First-principles data

| Crystal | Space group | observed | Functional | Formation energy [eV/atom] |
|---|---|---|---|---|
| TlAsClF3 | P-1 | - | DFT (r2SCAN) | -1.91 |
| Mg2Y2Ge3 | #12 | - | DFT (r2SCAN) | -0.65 |
| NpIn2Br8 | #12 | - | r²SCAN+rVV10 | -1.17 |
| Ir4Rh3Co2 | #12 | - | DFT (r2SCAN) | 0.03 |
| CoTi2P | #11 | - | DFT (r2SCAN) | -0.85 |
| ZnNb4C2S | #187 | - | DFT (r2SCAN) | -0.68 |
| Co(NO3)2·2H2O | #14 | Co(NO3)2(H2O)2 (phase not stated): formation enthalpy -244.2 kcal/mol (298 K) | r²SCAN+U+rVV10 | -0.81 |
| Pd2Ni3Fe2 | #12 | - | DFT (r2SCAN) | -0.04 |